DFT results

formula & space group & theory & density of states at the Fermi level [per eV per atom] \\
\hline
La$_8$CoRh$_2$Pd & P2/m, no. 10 & r2SCAN & 0.89 \\
BiCuS & Pnma, no. 62 & r2SCAN & 0.031 \\
Sr$_3$ZnGa$_3$ & C2/m, no. 12 & r2SCAN & 0.64 \\
Ce$_2$Sm$_2$C$_2$I$_2$Br$_3$ & C2/m, no. 12 & r2SCAN+rVV10 & 0.18 \\
In$_2$CrCl$_4$ & I4/mmm, no. 139 & r2SCAN+U+rVV10 & 0.10 \\
Ba14Cu2In4N7 & P2/m & r2SCAN+rVV10 & 0.15 \\
LaNiIrAl5 & Imm2 & r2SCAN & 0.31 \\
Sn$_6$As$_2$TeSe$_3$ & C2/m, no. 12 & r2SCAN+rVV10 & 0.40 \\